According to r2SCAN, hexagonal HfTi2 [P6/mmm] has a heat of formation of 0.0 eV per atom.
According to the bands' velocities (r2SCAN, with PBEsol's spin-orbit correction), Nb3Te [Pm-3n] has a plasma energy ħω_p calculated with r2SCAN, including any SOC shift of 4.53 eV.
At the HSE06, with r2SCAN's spin-orbit correction level, orthorhombic LaScO3 [Pnma] shows a calculated photodiode band gap of 5.86 eV.
According to r2SCAN, orthorhombic Nd2Zn2In3 [Cmcm] has a shear elastic modulus of 45 GPa and a modulus of elasticity of 109 GPa.